{"formula": "Rh2CoSn", "sg": "Fm-3m, No. 225", "xc": "r2SCAN meta-GGA", "density [g/cm³]": 10.82, "energy above competing phases [meV/atom]": 17, "cohesive energy [eV/atom]": 4.98, "states at Fermi level [per eV per atom]": 0.44}